formula	system	functional	remark	result
amorphous HfO2 with 6.7×10¹⁴ OH/cm²	reaction O-H* + LaCp3 → O-La(C5H5)2* + CpH (LaCp3 = tris(cyclopentadienyl)lanthanum) at a full inhibitor layer of butanethiol (bound by BuSH + OH* → C4H9S* + H2O; 3.3 per nm²), 1.19 nm² supercell	r2SCAN+rVV10	one patch of a glass that a learned potential made; the inhibitors move aside, over an unknown barrier	atoms-in-molecules (AIM) charge of the reacting O atom at the transition state -1.27 e; atoms-in-molecules (AIM) charge of the reacting H atom at the transition state 0.40 e; atoms-in-molecules (AIM) charge of the reacting La atom at the transition state 1.92 e; atoms-in-molecules (AIM) charge of the reacting C atom at the transition state -0.20 e
methylated amorphous SiO2 with 2.8 Si-CH3/nm² and 1.4 OH/nm² (model of SiOCH)	reaction C10H23Si* + H2 → C10H24Si + H* at a full inhibitor layer of (dimethylamino)dimethyl(octyl)silane (bound by SiMe2(nOct)(NMe2) + H* → SiC10H23* + C2H7N; 0.7 per nm²), 1.45 nm² supercell	r2SCAN+rVV10	crowded by its periodic images; one patch of a glass that a learned potential made; the slab may have a lower form	atoms-in-molecules (AIM) charge of the reacting O atom at the transition state -1.55 e; atoms-in-molecules (AIM) charge of the reacting Si atom at the transition state 2.94 e